{"compound": "4H-carborundum", "system": "O(C)–v(Si) complex, 4H polytype, charge +1, spin 3/2, on the hexagonal site of C and the quasi-cubic site of Si, about Cs symmetry, nucleus: C with 3 Si at 1.84 to 1.85 Å, with the most spin, mean of 3 alike", "method": "PBEsol on HSE06 geometries", "remark": "a state with opposed spins is lower; not HSE06's ground state", "isotropic ¹³C hyperfine coupling a [MHz]": 27.3, "axial ¹³C hyperfine coupling b (A∥ = a + 2b) [MHz]": 18.7, "net spin on the atom (in its Voronoi cell) [electrons]": 0.676}
{"compound": "C", "space_group": "Fd-3m", "system": "interstitial C next to interstitial C, charge -1, spin 1/2, about C1 symmetry, nucleus: C with 4 C at 1.49 to 1.58 Å, 4.11 Å from the atom with the most spin", "method": "DD-PBE0 on HSE06 geometries", "isotropic ¹³C hyperfine coupling a [MHz]": 51.5, "axial ¹³C hyperfine coupling b (A∥ = a + 2b) [MHz]": 3.98, "net spin on the atom (in its Voronoi cell) [electrons]": 0.038}